- Sc3TiPt4 in I4/mmm: r2SCAN meta-GGA states at the Fermi level per eV per atom of its element (Sc 3d) 0.60, states at the Fermi level per eV per atom of its element (Ti 3d) 1.81, states at the Fermi level per eV per atom of its element (Pt 5d) 0.29
- RhPtSn4 in P4/mmm: r2SCAN meta-GGA states at Fermi level with spin-orbit coupling 0.27 per eV per atom
- ZrNbO4 in P21/c: r2SCAN meta-GGA quadrupole coupling size (Nb) 37.6 MHz, highest NQR line (Nb) 6.20 MHz
- LaIrSn2 in Immm: r2SCAN meta-GGA interband ε2 (3 eV) 14, interband ε2 (5 eV) 11